First-principles data

When Ca4ScAg5 in P4/mmm is calculated with DFT (r2SCAN), the number of electrons in occupied 3d states per Sc atom is 1.9, the occupied Sc 3d band centre relative to EF is -1.63 eV, the number of electrons in occupied 4d states per Ag atom is 9.9 and the occupied Ag 4d band centre relative to EF is -5.11 eV.
We ran DFT (r2SCAN) on orthorhombic TaV₅Cr₆ in Cmmm and found that its number of electrons in occupied 5d states per Ta atom is 4.1, its occupied Ta 5d band centre relative to EF is -2.33 eV, its number of electrons in occupied 3d states per V atom is 3.9, its occupied V 3d band centre relative to EF is -1.54 eV, its number of electrons in occupied 3d states per Cr atom is 5.2 and its occupied Cr 3d band centre relative to EF is -1.63 eV.